When a substitutional Mo impurity (Mo_{Nb}) in bcc Nb is calculated with r2SCAN meta-GGA (remark: the same calculation in PBEsol missed its lab check), the isotropic principal value of the elastic dipole (positive if it expands the crystal) is -3.0 eV.
When a Ga antisite on the P site (Ga_{P}) in zinc-blende GaP (F-43m) (in its lowest form at each charge) is calculated with DD-r2SCAN (remark: not checked against measurements), the isotropic principal value of the elastic dipole (positive if it expands the crystal) (charge -2, Fermi level at the valence band top) is 4.9 eV.
We ran HSE06 hybrid DFT on Cr in an interstitial position (Cr_{i}) in cubic CaF2 (in the lowest form on its migration path) (remark: depends on the cell's size; the supercell may bias an open shell's anisotropy; not checked against measurements) and found that its isotropic principal value of the elastic dipole (positive if it expands the crystal) (charge +1, Fermi level at the valence band top) is 7.3 eV.